Calculated properties

## tetragonal AgGaS<sub>2</sub>, neutral V<sub>Ag</sub>, vs. pure elements, 32 atoms/cell
LAK results
remark: doubtful: it includes the strain energy of another functional's geometry
formation energy: 1.4 eV

## monoclinic Ta<sub>3</sub>Nb<sub>2</sub>C<sub>5</sub> (space group C2/m), neutral V<sub>C</sub> (site 2 of 3), vs. pure elements, 30 atoms/cell
LDA results
formation energy: 0.4 eV

## ZnCd5Te6 (space group P31m), neutral Zn-on-Cd antisite (site 2 of 2), 36-atom cell, from the pure elements
AM05 results
remark: doubtful: it includes the strain energy of another functional's geometry
formation energy: 0.1 eV

## monoclinic In<sub>4</sub>Al<sub>4</sub>As<sub>3</sub>Sb<sub>5</sub> (space group Cm), neutral As<sub>Al</sub> (next to 4 Sb), vs. pure elements, 48 atoms/cell
PBEsol results
formation energy: 1.4 eV

## WSSe (space group P-3m1), neutral Cu interstitial, under +1.5% of biaxial strain in the (0001) plane (on the ordered crystal's own axes), 24-atom cell, from the pure elements
PBE+D3(BJ) results
formation energy: 1.7 eV

## tetragonal FeNi<sub>4</sub> (space group I4/m), neutral V<sub>Ni</sub>, 30-site supercell, μ_Fe at the Fe-rich limit
SevenNet-0 (machine-learned potential) results
formation energy: 1.3 eV

## trigonal Mg<sub>3</sub>Se<sub>2</sub>Te (space group P-3m1), neutral Cu<sub>i</sub>, vs. pure elements, 54 atoms/cell
PBEsol results
remark: doubtful
formation energy: 1.0 eV

## Ge<sub>4</sub>SSe<sub>3</sub>, neutral V<sub>Se</sub> (site 2 of 3) in a sheet, vs. pure elements, 32 atoms/cell
PET-OMat-S (machine-learned potential) results
remark: doubtful: it relaxed to a cell whose proportions differ from the given one's by over 8%
formation energy: 2.0 eV

## trigonal GeSi<sub>5</sub>C<sub>6</sub> (space group P3m1), neutral H<sub>i</sub>, vs. pure elements, 48 atoms/cell
revTPSS results
remark: doubtful: it includes the strain energy of another functional's geometry
formation energy: 2.6 eV

## monoclinic Mo<sub>4</sub>S<sub>3</sub>Te<sub>5</sub> (space group Pm), neutral Mo<sub>i</sub>, vs. pure elements, 24 atoms/cell
LDA results
remark: doubtful: it includes the strain energy of another functional's geometry
formation energy: 3.4 eV

## skutterudite EuOs<sub>4</sub>Sb<sub>12</sub>, neutral V<sub>Os</sub>, vs. pure elements, 34 atoms/cell
MACE-MPA-0 (machine-learned potential) results
formation energy: 1.2 eV

## orthorhombic Ti<sub>4</sub>GaAl<sub>3</sub> (space group Cmmm), neutral V<sub>Al</sub> (next to 3 Al, 1 Ga and 8 Ti), vs. pure elements, 32 atoms/cell
rSCAN results
remark: doubtful: it includes the strain energy of another functional's geometry
formation energy: 2.8 eV

## rhombohedral BiFe<sub>2</sub>AlO<sub>6</sub> (space group R3), neutral V<sub>Al</sub>, vs. pure elements, 40 atoms/cell
AM05 results
remark: doubtful: it includes the strain energy of another functional's geometry
formation energy: 7.0 eV

## tetragonal MgCu<sub>2</sub>GeTe<sub>4</sub> (space group I-4), neutral V<sub>Cu</sub> (site 1 of 2), vs. pure elements, 32 atoms/cell
PBE+D3 results
remark: doubtful: it includes the strain energy of another functional's geometry
formation energy: 0.2 eV

## WMo2C3 (space group P-6m2), neutral N interstitial, 24-atom cell, from the pure elements
PBEsol results
formation energy: 3.8 eV

## NbW2 (space group I4/mmm), neutral Nb vacancy, under -1.6% of biaxial strain in the (001) plane, 27-atom cell, Nb-rich
PET-OMAD-S (machine-learned potential) results
formation energy: 4.2 eV

## monoclinic GeSSe (space group C2), neutral Ge<sub>S</sub>, vs. pure elements, 36 atoms/cell
SevenNet-l3i5+D3(BJ) (machine-learned potential) results
formation energy: 0.8 eV

## cubic LiPd<sub>7</sub> (space group Fm-3m), neutral V<sub>Li</sub>, 32-site supercell, μ_Pd at the Pd-rich limit
r2SCAN results
formation energy: 0.9 eV

## tetragonal Al<sub>2</sub>Rh (space group P4/mmm), neutral Rh<sub>i</sub>, 24-site supercell, μ_Al at the Al-rich limit
MS2 results
remark: doubtful: it includes the strain energy of another functional's geometry
formation energy: -0.4 eV

## GaAlInN3 (space group P3m1), neutral Ga vacancy, 24-atom cell, from the pure elements
MACE-MPA-0+D3(BJ) (machine-learned potential) results
formation energy: 3.7 eV

## trigonal MgCd<sub>2</sub>ZnS<sub>4</sub> (space group P3m1), neutral V<sub>Mg</sub>, vs. pure elements, 32 atoms/cell
PBE results
remark: doubtful: it includes the strain energy of another functional's geometry
formation energy: 5.5 eV

## orthorhombic Mg<sub>14</sub>MoGa (space group Amm2), neutral H<sub>i</sub>, vs. pure elements, 32 atoms/cell
PET-OMAD-S (machine-learned potential) results
formation energy: -0.5 eV

## orthorhombic In<sub>2</sub>GaAlAs<sub>4</sub> (space group Pmm2), neutral Al<sub>Ga</sub>, vs. pure elements, 32 atoms/cell
PBEsol results
formation energy: -0.3 eV

## monoclinic BiSb<sub>3</sub>SeTe<sub>5</sub> (space group Cm), neutral Sb<sub>Te</sub> (site 3 of 5), vs. pure elements, 30 atoms/cell
PBE+D4 results
remark: doubtful: it includes the strain energy of another functional's geometry
formation energy: 0.9 eV

## orthorhombic VO<sub>2</sub> (space group Pnma), neutral Vac<sub>O</sub> (2-fold site), 24-site supercell, μ_V at the V-rich limit
PBEsol results
formation energy: 1.9 eV

## TiTaSi2 (space group R-3m), neutral Si vacancy, 28-atom cell, from the pure elements
MACE-MPA-0 (machine-learned potential) results
formation energy: 1.6 eV

## orthorhombic Nb<sub>2</sub>WMoS<sub>8</sub> (space group Pmm2), neutral Mo<sub>S</sub> (site 2 of 4), vs. pure elements, 24 atoms/cell
r²SCAN+rVV10 results
formation energy: 4.0 eV

## monoclinic HfZrTa<sub>2</sub>O<sub>8</sub> (space group Pm), neutral V<sub>O</sub> (next to 1 Hf, 1 Ta and 2 Zr), vs. pure elements, 24 atoms/cell
r2SCAN results
formation energy: 5.8 eV

## hexagonal La<sub>2</sub>Al<sub>2</sub>I (space group P6<sub>3</sub>/mmc), neutral V<sub>La</sub>, vs. pure elements, 40 atoms/cell
PBEsol results
formation energy: 2.8 eV

## trigonal HfNbN<sub>2</sub> (space group P3m1), neutral V<sub>N</sub>, vs. pure elements, 36 atoms/cell
PBEsol results
formation energy: 3.3 eV

## tetragonal C<sub>3</sub>Si (space group P-4m2), neutral C<sub>Si</sub>, biaxially strained by +1% in the (001) plane, supercell of 32 atoms, silicon-rich
SevenNet-0 (machine-learned potential) results
formation energy: 0.9 eV

## orthorhombic Ti<sub>3</sub>N<sub>2</sub>O<sub>3</sub> (space group Cmcm), neutral V<sub>O</sub> (3-fold site), vs. pure elements, 48 atoms/cell
PBEsol results
formation energy: 4.9 eV